When AgSnGaF6 (space group P312) (-3% biaxial strain in the (11-20) plane) is calculated with r²SCAN, the volume is 15.0 Å³/atom.